Computed values

| Compound | Space group | System | Method | Result |
|---|---|---|---|---|
| HgCd3S4 | P-43m, No. 215 | copper-on-cadmium substitution (CuCd) | the study of a defect (r²SCAN+rVV10, against HSE06's band edges) | defect's formation energy in mid-gap, under the growth that favours it 0.66 eV |
| Bi16Sc15TaO48 | R3, No. 146 | - | DFT-HSE06 | computed band gap 1.63 eV |